IGZO (InGaZnO4) [P2/m, no. 10], defect pair of a Ga-on-Zn antisite defect and an In-site vacancy, with an ordered cation distribution, In sublattice site surrounded by 6 O at 2.19 Å on average, net spin moment 2 μB when the charge is 0 and 1 μB when it is -1 by DD-r2SCAN (remark: one charge is never the lowest (negative U); the same atoms are lower as another defect; such values missed their lab check) -> vertical emission energy for radiative capture of an electron by the defect in charge state 0 1.18 eV, E_opt (vertical), electron photoionization to the conduction band from charge -1 3.95 eV, vertical emission energy for radiative hole capture at charge state -1 0.13 eV, E_opt (vertical), hole photoionization to the valence band from charge 0 2.90 eV
carbon (C) [Fd-3m, no. 227], defect pair of substitutional O and the vacancy, M_tot = 1 μ_B at q = +1, M_tot = 2 μ_B at q = 0 by DFT-HSE06 (remark: may be a broken-symmetry spin state; such energies were too low in their lab check) -> vertical emission energy for radiative capture of an electron by the defect in charge state +1 3.45 eV, E_opt (vertical), electron photoionization to the conduction band from charge 0 3.66 eV, vertical emission energy for radiative hole capture at charge state 0 1.63 eV, E_opt (vertical), hole photoionization to the valence band from charge +1 1.85 eV
tetragonal rutile tin dioxide, substitutional Mg on the Sn site, M_tot = 1 μ_B at q = -1, M_tot = 0 μ_B at q = -2 by DFT-HSE06 (remark: such energies were too low in their lab check) -> vertical emission energy for radiative capture of an electron by the defect in charge state -1 0.37 eV, E_opt (vertical), electron photoionization to the conduction band from charge -2 2.44 eV, vertical emission energy for radiative hole capture at charge state -2 0.42 eV, E_opt (vertical), hole photoionization to the valence band from charge -1 2.49 eV
zinc-blende gallium arsenide [F-43m, no. 216], defect pair of substitutional B on the Ga site and an As-site vacancy, spin magnetic moments of 0 and 1 μB in charge states +1 and 0, respectively, metastable in charge state 0 by HISS (remark: such values missed their lab check) -> vertical emission energy for radiative capture of an electron by the defect in charge state +1 0.41 eV, E_opt (vertical), electron photoionization to the conduction band from charge 0 0.79 eV, vertical emission energy for radiative hole capture at charge state 0 0.93 eV, E_opt (vertical), hole photoionization to the valence band from charge +1 1.31 eV
wurtzite aluminum nitride [P63mc, no. 186], substitutional Pd on the Al site, M_tot = 1 μ_B at q = +2, M_tot = 2 μ_B at q = +1 by DD-r2SCAN (remark: such values missed their lab check) -> vertical emission energy for radiative capture of an electron by the defect in charge state +2 5.47 eV, E_opt (vertical), hole photoionization to the valence band from charge +2 1.18 eV
beta-gallium oxide, defect pair of a Ga-site vacancy and a H interstitial defect, 4-fold O-coordinated Ga site, mean distance 1.84 Å, total magnetic moment 1 μB for q = +1 and 2 μB for q = 0, metastable configuration for q = +1 by HISS (remark: may be a broken-symmetry spin state; one charge is never the lowest (negative U); the spin is unsure; such values missed their lab check) -> vertical emission energy for radiative capture of an electron by the defect in charge state +1 2.31 eV, E_opt (vertical), electron photoionization to the conduction band from charge 0 5.23 eV
ferroelectric orthorhombic hafnium oxide, O interstitial, spin magnetic moments of 0 and 1 μB in charge states +2 and +1, respectively, metastable in charge state +2 by HISS (remark: a lower electronic state was found; one charge is never the lowest (negative U); such values missed their lab check) -> vertical emission energy for radiative capture of an electron by the defect in charge state +2 1.17 eV, E_opt (vertical), hole photoionization to the valence band from charge +2 5.80 eV
hexagonal lanthanum oxide [P-3m1, no. 164], substitutional Ge on the La site, spin magnetic moments of 1 and 0 μB in charge states 0 and -1, respectively, metastable in charge state -1 by DFT-r2SCAN (remark: one charge is never the lowest (negative U); such energies were too low in their lab check) -> vertical emission energy for radiative capture of an electron by the defect in charge state 0 0.44 eV, E_opt (vertical), electron photoionization to the conduction band from charge -1 3.58 eV